When the Ta-Si pair (Ta$_{Hf}$–Si$_{Hf}$) in ferroelectric orthorhombic HfO$_2$ (most favourable atomic arrangement for each defect charge) is calculated with DD-r²SCAN (remark: not checked against measurements), the lowest eigenvalue of the elastic dipole tensor in charge state -1, with the Fermi level at the VBM (positive for lattice expansion) is -4.7 eV, the P$_2$ (principal elastic dipole components ordered P$_1$ ≤ P$_2$ ≤ P$_3$, positive = expansive), q = -1, E$_F$ = E$_{VBM}$ is 7.6 eV and the maximum principal elastic dipole, charge -1, E$_F$ − E$_{VBM}$ = 0 (positive for expansion) is 9.0 eV.

When a Pd substitutional in Ge (most favourable atomic arrangement for each defect charge) is calculated with r2SCAN (remark: the spin is unsure), the lowest eigenvalue of the elastic dipole tensor in charge state -1, with the Fermi level at the VBM (positive for lattice expansion) is -6.0 eV, the P$_2$ (principal elastic dipole components ordered P$_1$ ≤ P$_2$ ≤ P$_3$, positive = expansive), q = -1, E$_F$ = E$_{VBM}$ is -1.6 eV and the maximum principal elastic dipole, charge -1, E$_F$ − E$_{VBM}$ = 0 (positive for expansion) is 7.4 eV.

When the Ti-P pair (Ti$_{Si}$–P$_{Si}$) in 4H-SiC (most favourable atomic arrangement for each defect charge) is calculated with r2SCAN (remark: not checked against measurements), the lowest eigenvalue of the elastic dipole tensor in charge state 0 (positive for lattice expansion) is 0.6 eV, the intermediate eigenvalue of the elastic dipole tensor in charge state 0 (positive for lattice expansion) is 6.3 eV and the maximum eigenvalue of the elastic dipole tensor P$_{ij}$ for q = 0 (positive = expansive) is 11.8 eV.

When the H-Ta pair (H$_{i}$–Ta$_{Hf}$) in ordered Hf$_{0.5}$Zr$_{0.5}$O$_2$ (No. 7) (ordered alloy, lowest-energy configuration for each charge state) is calculated with r2SCAN (remark: the supercell may bias an open shell's anisotropy; not checked against measurements), the lowest eigenvalue of the elastic dipole tensor in charge state -1, with the Fermi level at the VBM (positive for lattice expansion) is -2.3 eV, the P$_2$ (principal elastic dipole components ordered P$_1$ ≤ P$_2$ ≤ P$_3$, positive = expansive), q = -1, E$_F$ = E$_{VBM}$ is 0.3 eV and the maximum principal elastic dipole, charge -1, E$_F$ − E$_{VBM}$ = 0 (positive for expansion) is 11.0 eV.